[r2SCAN+rVV10, against HSE06's band edges] BeZnS2 in R3m, No. 160, point defect P_S: dopant's acceptor transition level relative to the VBM = 0.96 eV, deepest defect transition level, from the nearer of the VBM and CBM = 0.96 eV
[r2SCAN+rVV10, against HSE06's band edges] Ga2Be2S5 in P-4, No. 81, point defect P_S: dopant's acceptor transition level relative to the VBM = 0.58 eV, deepest defect transition level, from the nearer of the VBM and CBM = 0.58 eV
[r2SCAN, against HSE06's band edges] Ag2BaS2 in P-3m1, No. 164, point defect P_S: dopant's acceptor transition level relative to the VBM = 0.84 eV, deepest defect transition level, from the nearer of the VBM and CBM = 0.84 eV
[r2SCAN+rVV10, against HSE06's band edges] potassium trichlorogermanate (KGeCl3) in Pna2_1, No. 33, point defect S_Cl: dopant's acceptor transition level relative to the VBM = 0.89 eV, deepest defect transition level, from the nearer of the VBM and CBM = 0.89 eV
[r2SCAN+rVV10, against HSE06's band edges] Sn2Cs2S3 in I2_13, No. 199, point defect P_S: dopant's acceptor transition level relative to the VBM = 0.69 eV, deepest defect transition level, from the nearer of the VBM and CBM = 0.69 eV